Calculated properties

Compound, Case, Theory, Remark, Enthalpy of mixing from the two-dimensional end members WTe2 and WSe2 of the same structure type [meV atom⁻¹]
W4TeSe7, sheet, r²SCAN, doubtful: it includes the strain energy of another functional's geometry, -2.848